Computed values

- wurtzite AlN co-doped with Ca (16.7% of cation sites) and Hf (16.7% of cation sites), (0001) film, -3% biaxial strain, Al<sub>32</sub>Ca<sub>8</sub>Hf<sub>8</sub>N<sub>48</sub> SQS cell, homogeneous polarization switching via the h-BN-like structure: DFT-PBEsol (remark: not checked against measurements) energy of the reversed state relative to the start, with the dopants left in place -13.5 meV per formula unit, spontaneous polarization (half the charge switched along c) 128.7 μC/cm²